ruthenium metal (Ru) in P6₃/mmc, #194, Li on Ru's site at the top of the slip by 1/3[-12-10] on (10-10)
functional: PBEsol on r2SCAN geometries
remark: not checked against measurements
segregation energy at the site closest to the fault plane (negative = bound): -0.428 eV
E_seg at the most stable site near the fault, negative for binding: -0.517 eV

one B dopant at a first-layer Cu lattice site of the Cu(110) slab
functional: RPBE on rescaled rev-vdW-DF2 geometries
remark: the same calculation in rev-vdW-DF2 missed its lab check on pure metals; reference state: a whole plane shifted sideways, so it may depend on the slab's size
segregation energy E_seg with respect to the same type of site at a depth of 3.7 Å (negative if this site is favoured): -0.71 eV

SiC in P63mc, P on Si's site at the stacking fault (4,1) on (0001), 4H polytype, Zhdanov numbers counted towards the Si face, charge +1
functional: HSE06 on r2SCAN geometries (VASP)
remark: not checked against measurements; uncertain by about 0.005 eV from the potential step across the fault
energy change on moving the guest from a bulk cubic site on its lower-energy side of the polar fault to the site nearest the fault plane (negative if bound): 0.103 eV
energy change on moving the guest from a bulk cubic site on its lower-energy side of the polar fault to the lowest-energy site near the fault (negative if bound): -0.004 eV